crystal & symmetry & case & theory & remark & result \\
\hline
orthorhombic CrCoP & Pnma & substitutional tellurium on the phosphorus site (Te$_{\mathrm{P}}$), 1 in 8 & HSE06 & doubtful & net spin moment of the cell 28.46 μB; largest spin moment on one atom 3.184 μB \\
hexagonal LaPt$_3$Al$_2$ & P6/mmm & neutral aluminum vacancy defect (Vac$_{\mathrm{Al}}$), 36-atom cell & r²SCAN+SOC & - & density of states within about 0.4 eV of the Fermi level 0.369 states/eV per atom \\
Al3In2GaP4As2 & Cm & - & r²SCAN & doubtful & mean electron effective mass 0.17 m_e \\
rhombohedral Co$_4$Pd & R$\bar{3}$m & - & optB88-vdW & - & density of states within about 0.2 eV of the Fermi level 0.967 states/eV per atom; spin polarisation near the Fermi level -66.15 %; largest spin moment on one atom 1.693 μB \\
(110) cubic Sr$_2$AuSb surface & Fm$\bar{3}$m & 11.0 Å film & HISS+SOC & - & electron affinity 2.65 eV \\
(11$\bar{2}$0) hexagonal ordered LaAs$_{0.5}$Sb$_{0.5}$ surface & P6$_3$/mmc & 6.6 Å film & HISS & doubtful: this k-mesh is coarse for a metal & electron affinity 3.32 eV \\
Ag4Cu & C2/m & - & GGA-PBEsol & - & volume 15.6 Å³/atom \\
tetragonal La$_2$Ni$_4$GeSb$_3$ & P$\bar{4}$m2 & substitutional silicon on the antimony site (Si$_{\mathrm{Sb}}$) (4-fold site), 1 in 12 & PET-MAD-S 1.6 (machine-learned potential) & - & substitution energy -0.32 eV \\
V5S8 & C2/m & Te substituting for S (site 2 of 3), 1 in 16 & MACE-MPA-0 (machine-learned potential) & - & substitution energy 1.32 eV \\
(11$\bar{2}$0) hexagonal ScAgGa surface & P6$_3$/mmc & 8.9 Å film & HSE06 & - & work function 4.08 eV \\
orthorhombic IrPTe & Pbca & substitutional nitrogen on the phosphorus site (N$_{\mathrm{P}}$), 1 in 8 & r²SCAN & - & substitution energy 3.59 eV \\
tetragonal CaRh$_2$GeP & I4mm & - & PBEsol+DMFT & - & largest lasting moment of a d shell in the paramagnet 0.080 μB; largest instantaneous moment of a d shell 1.168 μB; mass enhancement of the quasiparticles 1.083 \\
tetragonal Zr$_2$TiSi$_2$ & P4/mbm & substitutional vanadium on the titanium site, 1 in 6 & LDA & - & density of states within about 0.4 eV of the Fermi level 0.837 states/eV per atom \\
(110) tetragonal Ti$_3$Au$_5$ surface & P4/mmm & 4.8 Å film & PBEsol+SOC & - & net magnetic moment 0.37 μB/atom \\
tetragonal Ca$_5$ZnIn$_4$ & P4/mmm & - & BEEF-vdW & - & density of states within about 0.2 eV of the Fermi level 0.492 states/eV per atom \\
Ge$_2$Mn$_2$Y & I4/mmm & neutral Y interstitial, 25-atom cell & rSCAN & - & density of states within about 0.4 eV of the Fermi level 0.522 states/eV per atom; spin polarisation near the Fermi level -33.53 %; net spin moment of the cell 33.11 μB; largest spin moment on one atom 3.611 μB \\
orthorhombic In$_5$N$_2$PAs$_2$ & Imm2 & - & GGA-PBEsol & - & density of states within about 0.4 eV of the Fermi level 0.052 states/eV per atom \\
Ba2Au6Ge3 & P-62m & (10-10) surface, 13.6 Å film & GGA-PBEsol & - & theoretical band gap 0.00 eV \\
rhombohedral BaPtGa$_2$ & R$\bar{3}$m & substitutional strontium on the barium site (Sr$_{\mathrm{Ba}}$), 1 in 8 & r²SCAN+SOC & - & density of states within about 0.4 eV of the Fermi level 0.643 states/eV per atom \\
half-Heusler LiMgN & - & - & r²SCAN+rVV10 & doubtful: it includes the strain energy of another functional's geometry & formation energy -0.85 eV/atom \\
2H-NbS$_2$ & - & substitutional fluorine on the sulfur site (F$_{\mathrm{S}}$), 1 in 16 & r²SCAN+rVV10 & - & lattice constant a 3.317 Å; lattice constant c 12.05 Å; mean distance from the doped site to its 3 nearest neighbours 2.301 Å; change in volume per atom -1.206 % \\
Hf3ZrSe5Te3 & P1 & Ti substituting for Hf (next to 4 Se and 2 Te), 1 in 6 & r²SCAN & doubtful: it includes the strain energy of another functional's geometry & substitution energy 0.81 eV \\
(101) tetragonal La$_3$Ta$_2$N$_6$ surface & I4/mmm & 11.9 Å film & r²SCAN & - & work function 2.43 eV \\
YCuAs2 & C2/m & Sb substituting for As (4-fold site), 1 in 16 & GGA-PBEsol & doubtful: the cells may differ in a second way, such as a distortion that only some of them made, so their differences needn't come from the stated change & substitution energy 0.80 eV \\